formula & space group & theory & result \\
\hline
monoclinic CuGd2O6Ti & P2_1/c, monoclinic & r2SCAN+U & frequency of the lowest-lying optic mode at the zone centre 30 cm-1 \\
trigonal Ir2Ni3O18Pt3Rh4 & P3, trigonal & r2SCAN+U & frequency of the lowest-lying optic mode at the zone centre 83 cm-1 \\
Gd3CuO6 & P-1 & r2SCAN+U & frequency of the lowest-lying optic mode at the zone centre 73 cm-1 \\
monoclinic BCuF5 & P2_1/c, monoclinic & r²SCAN & frequency of the lowest-lying optic mode at the zone centre 42 cm-1 \\
AgAlSe2 & P213 & r2SCAN+rVV10 & frequency of the lowest-lying optic mode at the zone centre 13 cm-1; highest Γ-point phonon frequency without LO–TO splitting 436 cm-1 \\
orthorhombic Ba3O2Rb & Pmmn, orthorhombic & r²SCAN & frequency of the lowest-lying optic mode at the zone centre 13 cm-1; highest Γ-point phonon frequency without LO–TO splitting 375 cm-1 \\
Cr4Ti5GeO18 & P1 & r2SCAN+U & frequency of the lowest-lying optic mode at the zone centre 142 cm-1 \\
orthorhombic BaCdS4Si & Ama2, orthorhombic & r2SCAN+rVV10 & frequency of the lowest-lying optic mode at the zone centre 20 cm-1; highest zone-centre vibrational frequency including the LO shift 566 cm-1; mean polar phonon frequency 123 cm-1 \\
rhombohedral MoO6Sc3 & R-3, rhombohedral & r2SCAN+U & frequency of the lowest-lying optic mode at the zone centre 140 cm-1 \\
rhombohedral Cu2Nd14P6S7 & R-3m, rhombohedral & r²SCAN & frequency of the lowest-lying optic mode at the zone centre 12 cm-1; highest Γ-point phonon frequency without LO–TO splitting 302 cm-1 \\
tetragonal P2Sr3 & I-42d, tetragonal & r2SCAN+rVV10 & frequency of the lowest-lying optic mode at the zone centre 46 cm-1; highest zone-centre vibrational frequency including the LO shift 286 cm-1; mean polar phonon frequency 131 cm-1 \\
YTiRuO6 & C2/m & r²SCAN & frequency of the lowest-lying optic mode at the zone centre 41 cm-1 \\